crystal & symmetry & functional & calculated density [g/cc] & signed distance to the hull of all other phases (positive above) [meV/atom] & E_coh per atom [eV/atom] & density of states at the Fermi level [per eV per atom] \\
\hline
Sc6Ni2Cd & Immm & DFT-r2SCAN & 4.53 & 12 & 4.14 & 1.12 \\